Calculated properties

Crystal; Case; Functional; Remark; C_Q(¹⁷O) [MHz]
a-InGaZnO4; "O atom (bonded to 1 In, 1 Ga and 2 Zn; 3.00 Å from the defect) at interstitial H (charge +1; as a hydroxyl; nearest metals Zn at 2.3 Å, Zn at 2.3 Å, Zn at 2.6 Å, Zn at 2.6 Å and In at 2.8 Å)"; HSE06 on r2SCAN geometries; "such values missed their lab check; a learned potential made the glass"; -3.80